Computed values

HSE06 on r2SCAN geometries gives an In atom (bonded to 6 O at 2.06 to 2.30 Å) in underdense amorphous InGaZnO₄ of density 5.53 g/cm³ (undefected host, quenched structure no. 8) (remark: such values missed their lab check, which had only other elements; a learned potential made the glass) a ¹¹⁵In nuclear quadrupole coupling constant (C_Q) of -215 MHz.